First-principles data

Task: estimate the optB88-vdW//r²SCAN+rVV10 result for the reaction N-[C4H8O]* + Mo(NtBu)2(NMe2)2 → N-Mo(NtBu)2(NMe2)* + [C4H8O]NMe2* (Mo(NtBu)2(NMe2)2 = bis(tert-butylimido)bis(dimethylamido)molybdenum) at a full inhibitor layer of butanal (bound by butanal → C4H8O*; 0.9 per nm²) on amorphous Si$_{3}$N$_{4}$ surface with 4.3 NH$_{2}$ nm⁻² and 4.3 NH nm⁻² (cell footprint 1.16 nm²) (remark: not checked against measurements; from a constrained structure, not a true saddle; its edge-sharing tetrahedra may be unusually reactive; one patch of a glass that a learned potential made; the slab has a lower form).
Answer: E$_{TS}$ − E(separated reactants) 3.68 eV

Task: estimate the r²SCAN+rVV10 result for the reaction Hf(NMe2)4 → Hf(NMe2)3* + NMe2* (Hf(NMe2)4 = tetrakis(dimethylamido)hafnium) at a full inhibitor layer of butanal (bound by butanal → C4H7O* + ½ H2; 4.0 per nm²) on bare W(110) (1.48 nm² cell) (remark: not checked against measurements; a higher saddle may lie on the way; the inhibitors move aside, over an unknown barrier).
Answer: E$_{TS}$ − E(separated reactants) 2.38 eV, reaction barrier from the adsorbed state 3.10 eV and ΔE‡ shift of the TS level by the inhibitor (inhibited − uninhibited, best site on each) 5.97 eV